Computed values

- TiCo4Ge6, thin (100)-oriented layer, ca. 9 Å thick, in the ordered crystal's own setting, outermost Co sites occupied by Pd: PBEsol mean distance to the nearest neighbour 2.361 Å, height between the outermost atoms 8.612 Å, distance from a replaced site to the nearest atom of the rest of the film 2.372 Å
- TiNi4Cu (F-43m), Mo-for-Ti substitution (Mo_Ti), 1 of 4 replaced: PET-OMAD-S (machine-learned potential) substitution energy 1.59 eV